r2SCAN gives K2In2B2P4O16(OH)2 (space group P-1) a C44 of 38.8 GPa, a C55 of 33.9 GPa, a C66 of 40.6 GPa, a C14 of -8.6 GPa, a C15 of 4.7 GPa and a C16 of 0.7 GPa.

r2SCAN predicts that orthorhombic C3Fe7 (space group #62) has a C44 of 100 GPa, a C55 of 88.5 GPa and a C66 of 66.9 GPa.

r2SCAN+rVV10 predicts that As2GeLa4 (space group #122) has a C11 of 112 GPa, a C12 of 36.3 GPa, a C13 of 40.2 GPa, a C33 of 113 GPa, a C44 of 26.7 GPa and a C66 of 26.8 GPa.

r2SCAN gives ZrRhCu (space group Cmcm) a C11 of 235 GPa, a C12 of 134 GPa, a C13 of 143 GPa, a C22 of 223 GPa, a C23 of 131 GPa and a C33 of 240 GPa.